First-principles data

| Compound | Space group | Case | Theory | Remark | Result |
|---|---|---|---|---|---|
| GdP | Fm-3m, no. 225 | - | r²SCAN | - | slope of ω(P) for the highest-energy phonon 5.5 cm-1/GPa; Grüneisen parameter of the highest-frequency mode 2.25; lowest mode gamma of vibrations at 50 cm-1 or higher 2.25; bulk modulus (K) 85 GPa |
| AgTaTeO6 | P-31c, no. 163 | T = 300 K | r²SCAN | - | κph 2.2 W/(m K); lattice thermal conductivity κl in the absence of isotopic disorder 2.2 W/(m K); lattice thermal conductivity including grain-boundary scattering (100 nm grains) 2.0 W/(m K); thermal diffusivity of the lattice 0.97 mm²/s; volumetric heat capacity at constant volume 2.28 MJ/(m³ K); heat-capacity-weighted mean anharmonic linewidth relative to frequency (%) 2.8 |
| Cu6ZnO8 | Fm-3m, no. 225 | - | r²SCAN | - | volume per atom 12 A^3/atom |
| orthorhombic Cu2GeSe3 | - | holes | r2SCAN with spin–orbit coupling | The undoped crystal's own electrons and holes change the coefficient by 10 μV/K or more up to 10²¹ per cm³ at 300 K, up to 10²¹ at 600 K and up to 10²¹ at 900 K, and the second set's often at heavier doping and lower temperature too. Those values, of which some even have their sign reversed, hang on the overlap, and on giving electrons and holes the same relaxation time. r2SCAN can close a real gap | Seebeck coefficient at 900 K and a carrier concentration of 1e+18 cm⁻³ -12 μV/K; Seebeck coefficient at 900 K and a carrier concentration of 1e+19 cm⁻³ -11 μV/K; Seebeck coefficient at 900 K and a carrier concentration of 1e+20 cm⁻³ -4 μV/K; Seebeck coefficient at 900 K and a carrier concentration of 1e+21 cm⁻³ 54 μV/K |